| Formula | Symmetry | System | Theory | Remark | Result |
|---|---|---|---|---|---|
| PtSnSeS2 | C2/m | under biaxial strain of -2.25% in the (010) plane | r²SCAN+rVV10 | - | maximum first-shell bond length around sulfur 2.430 Å; (010) out-of-plane strain 0.614 % |
| LaLuCu2O2Se2 | P4mm | under biaxial strain of -2% in the (100) plane | hybrid DFT (HSE06) | - | theoretical energy band gap 2.10 eV |
| ordered BeSnP1.5As0.5 | C2 | under biaxial strain of +2.4% in the (001) plane | DFT-PBEsol | doubtful | static ε_r 14.1 |
| MgCd5Te6 | Pm | - | MACE-MPA-0 (machine-learned potential) | - | cell volume per atom 36.5 A^3/atom |
| Hf3ZrTi2Au3Cu3 | Cmm2 | ε_[001] = -1.2%, uniaxial | HISS | - | cell volume per atom 17.3 A^3/atom |
| GeAlSbSe | P3m1 | - | HSE06+D3(BJ) | - | theoretical energy band gap 0.94 eV |
| Ni3SnN | Pm-3m | ε_biax = +3% in the (111) plane, all other strains zero | DFT-PBEsol | - | mean density of states in a window of roughly ±0.2 eV centred on E_F 0.813 states/eV per atom; strain energy per atom 25.26 meV/atom; half-trace of the in-plane stress tensor (compression negative) 10.85 GPa |
| Hg2SnGeP4 | I-4 | - | SG4 | - | cell volume per atom 23.4 A^3/atom |